compound & symmetry & case & method & remark & result \\
\hline
atomic F adsorbed on fluorinated hexagonal La2O3(0001), with 15.0 F per nm² & - & 0.83/nm² coverage & r2SCAN+rVV10 & one of several forms of this termination; the surface is metastable, as it has a lower form; a bond of the surface opens & substrate deformation energy E$_{def}$,sub 2.45 eV; interaction energy of the strained adsorbate and surface in the distortion/interaction analysis -5.55 eV; dispersion component of the adsorption energy from the nonlocal correlation functional -0.04 eV; ΔE$_{ZPE}$ on adsorption 0.05 eV; highest harmonic wavenumber of the adsorbate 297 1/cm \\
reaction Al(CH3CH(CH2)CH3)2(CH3CH(CH3)O)* → Al(CH3CH(CH2)CH3)(CH3CH(CH3)O)* + CH3CH(CH2)CH3* on Al-terminated Al3Ti(110) & - & - & harmonic transition-state theory on rev-vdW-DF2 & this method missed its lab check on barriers; no saddle, as the path falls straight to the products & log10 of the rate constant of the forward reaction in s⁻¹ at 200 °C 11.9; log10 of the rate constant of the forward reaction in s⁻¹ at 300 °C 11.9; log10 of the rate constant of the forward reaction in s⁻¹ at 400 °C 11.9; log10 of the site-normalized backward rate constant in s⁻¹ at unit coverages, 300 °C 9.7; log₁₀ of the surface reaction probability per collision from the gas phase at 300 °C 0.0 \\
(102) vanadium trialuminide surface & I4/mmm, tetragonal & axes: 3.8 × 3.8 × 8.3 Å & optB88-vdW//rev-vdW-DF2 & not checked against measurements & γ$_{surf}$ 2.0 J/m^2 \\
reaction Si2H6* → 2 SiH3* on Si-terminated tetragonal MoSi2(112) precovered with 7.3 O per nm² & - & surface cell area 1.24 nm² & optB88-vdW//rev-vdW-DF2 & the same calculation in rev-vdW-DF2 missed its lab check on clean surfaces' barriers; the layer has a lower arrangement that the search missed; the surface itself rearranges; counts from the reactant's rearranged layer; may include a further rebuilding of the surface; any barrier to entering the layer is left out; DFT didn't follow the whole path & apparent activation barrier, referenced to the gas-phase reactant -0.05 eV \\
β-Si3N4 & P63/m & vacancy of Si next to interstitial O, charge +3, C1 symmetry, local vibrational mode: the only one, mostly of atoms other than the defect's O & HSE06 at r2SCAN's lattice & - & mode frequency (harmonic) 1260 1/cm \\
bare Ir(111) & - & intact adsorbed N2O, coverage 0.98 per nm² & r2SCAN on r2SCAN+rVV10 geometries & at best metastable, as a reacted form is lower & Φ (with adsorbate) 5.92 eV \\
fragmentation of adsorbed Co(PF$_{3}$)$_{3}$ into Co(PF$_{3}$)$_{2}$ and PF$_{3}$ adspecies on Si-terminated CoSi$_{2}$(111) & - & - & harmonic transition-state theory on optB88-vdW//rev-vdW-DF2 & the same calculation in rev-vdW-DF2 missed its lab check on barriers; no saddle, as the path falls straight to the products & log10 of the rate constant of the forward reaction in s⁻¹ at 200 °C 7.4; log10 of the rate constant of the forward reaction in s⁻¹ at 300 °C 8.3; log10 of the rate constant of the forward reaction in s⁻¹ at 400 °C 8.9; log10 of the site-normalized backward rate constant in s⁻¹ at unit coverages, 300 °C 1.1 \\
($\bar{2}$01)-oriented freestanding β-Ga$_{2}$O$_{3}$ (C2/m) film 6 cation layers thick & - & 2×1 slab with NH$_{3}$ adsorbed on both sides, 1 per 45 Å² on each, indexed to a 12.2 × 3.0 × 5.8 Å cell & r2SCAN on r2SCAN+rVV10 geometries & not checked against measurements; sensitive to the arrangement of H & absolute vacuum-level difference between the two surfaces 0.04 eV \\
anatase TiO2 with 3 Te for Ti in 8 formula units & - & one quasi-random cell, stress-free & HSE06 on r2SCAN+rVV10 geometries & the same calculation in r2SCAN+rVV10 missed its lab check; the anatase cell is partly reconstructed; these methods wrongly put other TiO2 phases below rutile & relative phase energy E − E(rutile) -74.4 meV per formula unit \\
wurtzite Zn$_{0.67}$Mg$_{0.33}$O in which Na replaces 4.17% of the cations and 2.08% of the O sites are left vacant for charge compensation & - & relaxed lattice parameters and positions (zero stress), one Zn$_{30}$Mg$_{16}$Na$_{2}$O$_{47}$ SQS, no configurational averaging & r2SCAN+rVV10 & - & average effective coordination number of O 3.9; average bond distance of O to its bonded neighbors 1.968 Å \\
the aqueous cleavage of the Ga-N bond of Ga(OH)2(H2O)-NHGa(OH)2(H2O) (a cluster model of GaN) by water & - & 3 further explicit waters, in pure water, hydrolysis & ωB97M-V/C-PCM//B3LYP-D4 & this method missed its lab check; the change with temperature is unreliable; the metal has fewer neighbors than in many solids, so may react far more easily than its film; the metal may hold too few waters; ωB97M-V's barriers on metals are below measured ones; forms with a further bridge, which can be much lower, were left out & log10 of the pseudo-first-order Eyring rate constant per bond in s⁻¹ at 80 °C in pure water 5.4; log10 of the pseudo-first-order Eyring rate constant per bond in s⁻¹ at 160 °C in pure water 5.1 \\
clean copper (100) surface & - & ordered monolayer of the phosphonic acid C6H7O3P (R-PO(OH)2 → RPO3H* + ½ H2, R = phenyl), Γ = 3.94 molecules nm⁻², 2/cell & optB88-vdW on rev-vdW-DF2 geometries & not checked against measurements & per-molecule reaction energy ΔE$_{r}$ (from the uncoated surface and gaseous reactant, ΔE$_{r}$ < 0 favorable) -2.29 eV \\
a-InGaZnO$_{4}$ at a low density of 5.53 g/cm³ & - & O atom (bonded to 2 In and 1 Zn; 3.89 Å from the defect) at an O vacancy (charge +2; the missing O was bonded to 2 In and 1 Ga; nearest metals In at 2.2 Å, Ga at 2.3 Å, In at 2.4 Å, In at 3.3 Å and Ga at 3.6 Å) & HSE06 on r2SCAN geometries & such values missed their lab check; a learned potential made the glass; the sign means little, as η is near 1 & C_Q(¹⁷O) -3.16 MHz \\
bond-breaking step CH$_{3}$CH$_{2}$OH* → CH$_{2}$CH$_{2}$OH* + H* on fluorine-precovered molybdenum (110), 10.7 F nm⁻² & - & surface cell area 1.12 nm² & RPBE//rev-vdW-DF2 & the layer has a lower arrangement that the search missed; the layer rearranges into a higher form than its reference, and a lower one may exist; any barrier to entering the layer is left out & apparent activation barrier, referenced to the gas-phase reactant 0.87 eV \\
nickel monoaluminide & Pm$\bar{3}$m, cubic & unsupported (111) film with a thickness of 0.74 nm, made, 9-atomic-layer slab, Al termination on both surfaces, ordered F overlayer adsorbed on the upper one at a coverage of 7.1 atoms/nm², 300 K, current ∥ [10$\bar{1}$] & RPBE on rescaled r2SCAN geometries & not checked against measurements & G$_{ball}$/W (ΔE$_{F}$ = -0.2 eV) 7.21 G₀/nm; G$_{ball}$/W (ΔE$_{F}$ = -0.1 eV) 8.02 G₀/nm; G$_{ball}$/W (ΔE$_{F}$ = +0.1 eV) 10.2 G₀/nm; G$_{ball}$/W (ΔE$_{F}$ = +0.2 eV) 10.2 G₀/nm \\
O-precovered Ru(0001) (0.25 ML, hcp sites, 2×2) & - & Si atom (bonded to 3 H and N; Si-N 1.78 Å) of intact adsorbed trisilylamine, adsorption density 0.99 nm⁻² & RPBE ΔSCF on r2SCAN+rVV10 geometries & not checked against measurements; at best metastable, as a reacted form is lower & Si 2p3/2 core-level shift (CLS) referenced to Si coordinated by 3 H and N in gas-phase SiH$_{3}$(NSi$_{2}$H$_{6}$), aligned to the vacuum level by adding the adsorbate-free surface's work function -0.98 eV \\